Crystal; Space group; System; Theory; Work function Φ [eV]
PtIn2; Fm-3m; (110) surface; GGA-PBE; 4.31
AcPt2Si2; #139; (102) surface; r²SCAN; 4.06
LuPt; #221; (110) surface; GGA-PBE; 3.48
Ba5LaBi3; #69; (011) surface; GGA-PBE; 2.19